Simulation summary

## KICl2 [P63/mmc], (11-20) surface, 12.5 Å film
hybrid DFT (HSE06) results
computed bandgap: 3.25 eV

## monoclinic Co4 Ir1 Rh2 [C2/m], (100) surface plane, d_slab = 8.5 Å
HSE12s results
computed bandgap: 0.00 eV

## tetragonal Al4 Ga1 Sb5 [I-4m2], (100) surface plane, d_slab = 8.7 Å
hybrid DFT (HSE06) results
computed bandgap: 1.32 eV
lab value: Al0.8Ga0.2Sb (alloy, F-43m): band gap = 1.49 eV (300 K, cast ingot, p-type 8.6e17 to 2.8e18 cm-3, optical)

## monoclinic As5 Be8 P1 Rb2 [P2/m]
hybrid DFT (HSE06) results
computed bandgap: 0.63 eV

## Ac4CoCl5 [Immm], (100) surface, 6.0 Å film
vdW-DF2 results
computed bandgap: 0.00 eV

## hexagonal N2 P1 Sn1 Zr4 [P-6m2], (11-20) surface plane, d_slab = 6.7 Å
HSE12s results
computed bandgap: 0.00 eV

## monoclinic Ru2 Si1 [C2/m], (100) surface plane, d_slab = 9.7 Å
hybrid DFT (HSE06) results
computed bandgap: 0.00 eV

## monoclinic Al1 Cu4 Ti2 W1 [P2_1/m], (001) surface plane, d_slab = 11.3 Å
hybrid DFT (HSE06) results
computed bandgap: 0.00 eV